Simulation summary

## Si(100)-(2×1), with one H on each dimer atom, S atom (in F2S; bonded to 2 F, and to 2 Si of the surface) of reacted SF4 (split into F2S (on Si) and 2 × F (on Si)), coverage 0.85 per nm²
HSE06 ΔSCF on r2SCAN+rVV10 geometries results
remark: not checked against measurements; other products may be lower; less sure, as electrons probably drifted into a level that the hole pulls down
S 2p3/2 core-level shift with respect to S bound to 4 F atoms in gaseous SF<sub>4</sub>: -8.56 eV

## a-Si<sub>3</sub>N<sub>4</sub> surface bearing 4.3 NH<sub>2</sub> groups and 4.3 NH groups per nm², reaction N-H* + HfCl4 → N-HfCl3* + HCl at a full inhibitor layer of benzotriazole (bound by benzotriazole + NH2* → C6H4N3* + NH3; 3.4 per nm²), slab cell with a surface area of 1.16 nm²
HSE06-D3(BJ)//r2SCAN+rVV10 results
remark: not checked against measurements; its edge-sharing tetrahedra may be unusually reactive; one patch of a glass that a learned potential made; the slab has a lower form
reaction energy from the separated reactants to the separated products: 0.37 eV

## monoclinic HfO<sub>2</sub> (P2<sub>1</sub>/c), baddeleyite lattice, a < b < c, β = 100°, stretched along [10-1], other σ<sub>ij</sub> = 0
r²SCAN results
tensile modulus at low strain: 162 GPa

## α-cristobalite SiO2(101) with 4.9 single silanols per nm², loss peak (mostly the O-H stretch of OH bonded to Si) in the infrared difference spectrum (after less before, reacting groups only, field normal to the surface, 20 cm-1 line width) of the step O-H* + SiMe3Cl → O-SiMe2Cl* + CH4, 1.6 nm² cell
r2SCAN+rVV10 results
remark: such values missed their lab check in r2SCAN+rVV10; the product may have lower forms
wave number (harmonic): 3773 cm-1

## pristine Cu(111), ordered monolayer of the phosphonic acid C8H19O3P (R-PO(OH)2 → RPO3* + H2, R = octyl), molecular coverage 3.64 nm⁻², 1 per periodic cell
rev-vdW-DF2 results
remark: this kind of calculation missed its lab check; such changes were mostly too negative
work function shift ΔΦ on coating: -0.75 eV

## Cl substituting for Ru at the Σ5 (310)[001] symmetric tilt grain boundary in CsCl-type RuAl, one solute atom per 0.84 nm²
r²SCAN results
remark: not checked against measurements
ΔW<sub>sep</sub> per solute atom (Rice-Wang), solute at the most stable site of either fracture surface, negative for embrittlement: -3.71 eV
W<sub>sep</sub>(segregated) − W<sub>sep</sub>(clean), solute at the lowest-energy site on either fracture surface: -0.70 J/m^2
energy to transfer the solute from a substitutional site in bulk RuAl to its most stable site on either fracture surface: -5.54 eV

## the gas-phase reaction Zn(NEtMe)2 + H2O → Zn(NEtMe)(OH) + HNEtMe
PBE0-D3(BJ) results
remark: not checked against measurements; the saddle lies below the separated products; the reactants first form a complex; the barrier from the reactants' complex may be much higher
enthalpy of activation at 298 K (one step, relative to separated reactants): -32.4 kJ/mol
entropy of the transition state relative to the separated reactants at 298 K and 1 bar, single step: -157 J/(mol K)

## CHCCHCHC adsorbate on NbSi<sub>2</sub>(10-12), Si-terminated
RPBE//rev-vdW-DF2 results
remark: the same calculation in rev-vdW-DF2 missed its lab check
energy of formation from CH<sub>4</sub>(g) and H<sub>2</sub>(g): 7.06 eV